Task: estimate the r²SCAN+rVV10 result for the reaction Hf(MeCp)2Me(OMe) → C14H19HfO* + H* (by C-H scission; Hf(MeCp)2Me(OMe) = methoxo(methyl)bis(methylcyclopentadienyl)hafnium) at a full inhibitor layer of trimethoxy(propyl)silane (bound by Si(nPr)(OMe)3 → SiC6H15O3* + ½ H2; 1.9 per nm²), less one molecule per cell, on Ru(0001) (clean surface) (1.57 nm² surface unit cell) (remark: an unconfirmed saddle; other bonds change too).
Answer: interatomic distance between the reacting carbon and hydrogen atoms at the transition state 1.48 Å, interatomic distance between the reacting hydrogen and ruthenium atoms at the transition state 1.65 Å and interatomic distance between the reacting carbon and ruthenium atoms at the transition state 2.09 Å

Task: estimate the r²SCAN+rVV10 result for the reaction Hf(NMe2)4 → C8H23HfN4* + H* (by C-H scission; Hf(NMe2)4 = tetrakis(dimethylamido)hafnium) at a full inhibitor layer of (diethylamino)trimethylsilane (bound by SiMe3(NEt2) → SiC7H18N* + ½ H2; 2.0 per nm²), less one molecule per cell, on W(110) (clean surface) (1.48 nm² surface unit cell) (remark: an unconfirmed saddle).
Answer: interatomic distance between the reacting carbon and hydrogen atoms at the transition state 1.47 Å, interatomic distance between the reacting hydrogen and tungsten atoms at the transition state 1.83 Å and interatomic distance between the reacting carbon and tungsten atoms at the transition state 2.39 Å